Simulation summary

Formula, Case, Theory, Remark, Energy of the transition state relative to the gas-phase reactant [eV]
CH₃OH(a) → CH₂OH(a) + H(a) on the Mo(110) surface with a preadsorbed oxygen density of 8.0 atoms/nm², 1.12 nm² cell, r2SCAN+rVV10//rev-vdW-DF2, the same calculation in rev-vdW-DF2 missed its lab check on clean surfaces' barriers; any barrier to entering the layer is left out, 0.07
the reaction Ru(C2H5)Cp(CO)2* → Ru(C2H5)(CO)2* + (Cp)* on Ru(10-15) precovered with 8.9 NH per nm², 1.69 nm² cell, RPBE//rev-vdW-DF2, "the barrier may be too high, as the path starts above the reactants' lowest state; only an estimate, as no saddle converged", 3.28
hydrogen transfer to the surface (Si₃H₈* → SiH₃SiHSiH₃* + H*) on Si-terminated C54-TiSi₂(111) with an initial I adatom density of 5.9 nm⁻², 1.36 nm² cell, RPBE//rev-vdW-DF2, the layer has a lower arrangement that the search missed, 2.24
reaction Al(CH3)3* → Al(CH3)2* + CH3* on Rh(111) precovered with 1.3 hfac per nm², "1.57 nm² cell, hfac: hexafluoroacetylacetonate", r2SCAN+rVV10//rev-vdW-DF2, the same calculation in rev-vdW-DF2 missed its lab check on clean surfaces' barriers; the slab's lower magnetic state isn't used, -2.60
conversion of surface-bound CH₃OH to surface-bound CH₃O and one H adatom on Ir(111) with acac preadsorbed at an areal density of 1.9 nm⁻², "1.61 nm² cell, acac: acetylacetonate", optB88-vdW//rev-vdW-DF2, "the same calculation in rev-vdW-DF2 missed its lab check on clean surfaces' barriers; the barrier may be too high, as the path starts above the reactants' lowest state; any barrier to entering the layer is left out", -0.07
splitting of surface-bound SiH₂I₂ into adsorbed SiHI₂ and one hydrogen adatom on the silicon-terminated (112) face of tetragonal MoSi₂ precovered with 14.5 fluorine atoms per square nanometer, 1.24 nm² cell, r2SCAN+rVV10//rev-vdW-DF2, "the same calculation in rev-vdW-DF2 missed its lab check on clean surfaces' barriers; the layer has a lower arrangement that the search missed; the surface itself rearranges; the layer rearranges into a higher form than its reference, and a lower one may exist; may include a further rebuilding of the surface", 0.78